* CrWCN(11-20) (P3m1, No. 156), 5.6 Å slab: SCAN+rVV10 calculated bandgap 0.0 eV
* PbCdSn2S4 (Pm, No. 6), neutral vacancy on the Sn sublattice (3-fold site), 32-atom cell, μ_i = μ_i(pure element): BEEF-vdW (remark: doubtful: it includes the strain energy of another functional's geometry) defect formation enthalpy ΔH_f 0.8 eV
* Hf4Ru5Sn(110) (P4/mmm, No. 123), 9.1 Å slab: DFT-LDA E_vac − E_F 4.3 eV
* Ca3La3Sn4 (Amm2), Y substituting for La (site 1 of 2), 1 in 9: HSE06 hybrid DFT electronic DOS in a window of about ±0.4 eV centered on the Fermi energy 0.457 states/eV per atom